DFT results

With GGA-PBEsol, we obtain for Ni2In-type MnFeGe [P6_3/mmc, hexagonal] a density of states within about 0.2 eV of the Fermi level of 0.746 states/eV per atom, a spin polarisation near the Fermi level of 0.34 % and a largest spin moment on one atom of 2.203 μB.
Calculations on Sc2Rh4ZnAl [R-3m, rhombohedral] with MS-B86bl yield a density of states within about 0.2 eV of the Fermi level of 0.325 states/eV per atom.
In the lab, NpIr2 (Fd-3m) shows an ordered moment of 0.6 μB (cubic Laves phase (MgCu2 type), for Np, neutron diffraction or Mössbauer). Calculations on cubic Laves phase NpIr2 with HSE12s yield a density of states within about 0.2 eV of the Fermi level of 0.567 states/eV per atom, a spin polarisation near the Fermi level of 48.05 % and a largest spin moment on one atom of 3.790 μB.
Calculations on W2N3 (ditungsten trinitride) [P6_3/mmc, hexagonal] (+1.2% uniaxial deformation along [0001]) with MS-PBEl yield a density of states within about 0.2 eV of the Fermi level of 0.371 states/eV per atom.
Calculations on NbCr2InB4 [Pmmm, orthorhombic] with vdW-DF2 yield a density of states within about 0.2 eV of the Fermi level of 0.510 states/eV per atom.
Calculations on CaAuAg3 [I4mm, tetragonal] (using the CaAuCd3 cell parameters) with WC yield a density of states within about 0.2 eV of the Fermi level of 0.411 states/eV per atom.
Calculations on V5Pd [C2/m, monoclinic] (-1.5% (001) biaxial strain) with r²SCAN yield a density of states within about 0.2 eV of the Fermi level of 0.819 states/eV per atom, an energy relative to the unstrained cell of 6.046 meV/atom and a mean in-plane stress, positive in tension of -4.960 GPa.
Calculations on FePt2Zn [P4/mmm, tetragonal] (biaxially strained by +2.4% in the (001) plane, cell otherwise fixed) with SOGGA yield a density of states within about 0.2 eV of the Fermi level of 0.480 states/eV per atom, a mean Fermi velocity of 5.407 10⁵ m/s, a spin polarisation near the Fermi level of -42.84 %, a largest spin moment on one atom of 3.040 μB, an orbital moment of the most magnetic element of 0.066 μB and an energy relative to the unstrained cell of 22.27 meV/atom.
With GGA-PBEsol, we obtain for ordered VSi0.5Ge0.5 [Pmc2_1, orthorhombic] a density of states within about 0.2 eV of the Fermi level of 1.058 states/eV per atom, a spin polarisation near the Fermi level of 20.90 % and a largest spin moment on one atom of 0.461 μB.
Calculations on SrBaBi [I4/mmm] (on the lattice of SrBaSb) with LAK yield a density of states within about 0.2 eV of the Fermi level of 0.347 states/eV per atom.
With WC, we obtain for Ti5Ga2N3 [R-3m, rhombohedral] (P = 4 GPa) a density of states within about 0.2 eV of the Fermi level of 0.508 states/eV per atom.
With GGA-PBEsol, we obtain for MoPtGa [Cmmm, orthorhombic] (uniaxial ε_[100] = +2%, ε⊥ = 0) a density of states within about 0.2 eV of the Fermi level of 0.647 states/eV per atom, an energy relative to the unstrained cell of 5.281 meV/atom and a uniaxial stress, positive in tension of 5.174 GPa.
Calculations on Mn6FeAlO2 [Fm-3m] with r²SCAN yield a density of states within about 0.2 eV of the Fermi level of 0.407 states/eV per atom, a spin polarisation near the Fermi level of 27.85 %, a shear modulus (Hill average) of 69.25 GPa, a Young's modulus (Hill average) of 167.3 GPa, an elastic constant C11 of 167.8 GPa and an elastic constant C12 of 59.30 GPa.
Calculations on Ti2Ta2W2C3 [C2/m, monoclinic] with r²SCAN-L (remark: doubtful) yield a density of states within about 0.2 eV of the Fermi level of 0.282 states/eV per atom.
With GGA-PBEsol, we obtain for PdCuSn4 [P4/mmm, tetragonal] a density of states within about 0.2 eV of the Fermi level of 0.347 states/eV per atom.
Calculations on Nb2Cr3Ru [R-3m] with AM05 yield a density of states within about 0.2 eV of the Fermi level of 1.529 states/eV per atom.
With GGA-PBEsol, we obtain for Au2CuIn2 [C2/m, monoclinic] a density of states within about 0.2 eV of the Fermi level of 0.297 states/eV per atom.
Calculations on NpH2 [Fm-3m] (+2.4% biaxial strain in the (001) plane, other dimensions held) with r²SCAN+SOC (remark: not the ground state) yield a density of states within about 0.2 eV of the Fermi level of 1.027 states/eV per atom, a largest spin moment on one atom of 3.392 μB and a largest orbital moment on one atom, in size of 1.570 μB.
Calculations on CoNiO3 [R-3, rhombohedral] with r²SCAN yield a density of states within about 0.2 eV of the Fermi level of 0.379 states/eV per atom, a spin polarisation near the Fermi level of 99.99 % and a largest spin moment on one atom of 1.159 μB.
Experiment gives unstrained Fe0.5Ni0.5 (alloy, Fm-3m) an ordered moment of 2.54 μB (single crystal, for Fe, 300 K, disordered, neutron scattering). Calculations on L10 NiFe [P4/mmm, tetragonal] (under +2.25% shear between [001] and [100]) with PBEsol+SOC yield a density of states within about 0.2 eV of the Fermi level of 0.637 states/eV per atom, a largest spin moment on one atom of 2.529 μB and a largest orbital moment on one atom, in size of 0.046 μB.
Calculations on TiTa2Mo [F-43m] with r²SCAN yield a density of states within about 0.2 eV of the Fermi level of 1.438 states/eV per atom, a mean Fermi velocity of 4.701 10⁵ m/s, a shear modulus (Hill average) of 47.40 GPa, a Young's modulus (Hill average) of 131.4 GPa, an energy relative to the Immm structure of 74.99 meV/atom and a Poisson's ratio (Hill average) of 0.386.
Calculations on KMn2H7 [Cmmm, orthorhombic] with GGA-PBEsol yield a density of states within about 0.2 eV of the Fermi level of 0.303 states/eV per atom, a spin polarisation near the Fermi level of -45.42 % and a largest spin moment on one atom of 2.423 μB.
Calculations on HP-ErAgSn with GGA-PBEsol yield a density of states within about 0.2 eV of the Fermi level of 2.716 states/eV per atom, a spin polarisation near the Fermi level of -85.09 % and a largest spin moment on one atom of 2.498 μB.
Calculations on ThFe2Si2 [I4/mmm, tetragonal] (-2.4% uniaxial deformation along [100]) with GGA-PBEsol yield a density of states within about 0.2 eV of the Fermi level of 0.649 states/eV per atom, an energy relative to the unstrained cell of 5.126 meV/atom and a uniaxial stress, positive in tension of -4.488 GPa.